Calculated properties

[r²SCAN+rVV10] Cl:Si0.5Ge0.5(100)-(2×1) with both atoms of every dimer singly Cl-terminated, surface Si atom (bonded to 3 Ge, and to F of the adsorbate; 3.3 Å below the adsorbate-free surface's top heavy atom) beside reacted ClF3 (split into Cl (on Si) and 3 × F (on Si)), surface coverage 0.82 nm⁻² (remark: one random arrangement of the alloy; other products may be lower): shortest bond length Si-Ge = 2.35 Å, longest bond length Si-Ge = 2.40 Å, bond length Si-F (to the adsorbate) = 1.61 Å